First-principles data

formula & space group & functional & result \\
\hline
V2O5 & Pnma & r2SCAN+rVV10 & in-plane electron mass 2.5 m₀; electron effective mass for density of states calculations 5.0 m₀; electron effective density of states (Nc) at 300 K 2.8e+20 per cm³; energy difference between the first and second conduction bands 0.00 eV; effective mass (holes) 4.5 m₀; in-plane hole mass 3.7 m₀ \\
Mg$_2$BiN & R$\bar{3}$m & r2SCAN & elastic constant C$_{11}$ 203 GPa; elastic constant C$_{12}$ 59.5 GPa; elastic constant C$_{13}$ 11.4 GPa; elastic constant C$_{33}$ 138 GPa; elastic constant C$_{44}$ 14.0 GPa; elastic constant C$_{14}$ -7.4 GPa \\
Y$_5$BiP$_6$ & C2/m & r2SCAN & B/G 1.45; longitudinal acoustic velocity 5.85 km/s; shear sound velocity 3.51 km/s; Debye sound velocity v$_D$ 3.88 km/s; characteristic Debye temperature Θ 404 K; theoretical minimum κ$_L$ 0.88 W/mK \\
Zr$_6$Co$_{23}$ & Fm$\bar{3}$m & r2SCAN & real part ε$_1$ of the complex permittivity for 633 nm light -2.4; imaginary permittivity ε″ at 633 nm 26 \\